Computed values

At the GGA-PBE level, a sheet of HfNbS4 shows a work function of 5.4 eV.
According to GGA-PBEsol, L12 Pt3Ag [Pm-3m] has a N(E) within ~0.2 eV of EF of 0.874 states/eV per atom, a G_VRH of 75.07 GPa, a VRH Young's modulus of 204.1 GPa, an elastic stiffness constant C11 of 308.0 GPa, an elastic stiffness constant C12 of 208.8 GPa and an elastic stiffness constant C44 of 99.15 GPa.